Calculated properties

Q: What does rVV10 give for Li2OsCl6 in R-3?
A: The elastic constant C13 is 9.48 GPa, the elastic constant C33 is 30.44 GPa, the elastic constant C44 is 6.76 GPa, the largest spin moment on one atom is 1.270 μB and the Poisson's ratio (Hill average) is 0.274.

Q: What does DFT-r2SCAN give for AgRuGa in Pmmm?
A: The density is 8.510 g/cm³, the mean distance to the nearest neighbour is 2.571 Å, the lattice constant a is 2.797 Å, the lattice constant b is 4.092 Å, the lattice constant c is 4.751 Å and the mean distance from the Ag site to its 10 nearest neighbours is 2.916 Å.

Task: estimate the DFT-HSE06 result for Sr2H3Br in P-3m1.
Answer: elastic constant C13 15.16 GPa, elastic constant C33 65.38 GPa, elastic constant C44 22.69 GPa, Poisson's ratio (Hill average) 0.241, longitudinal speed of sound in a polycrystal 4.100 km/s and transverse speed of sound in a polycrystal 2.395 km/s

Q: What does DFT (LDA) give for Ba2ZnO2BrCl in Cm?
A: The formation energy is -2.7 eV/atom.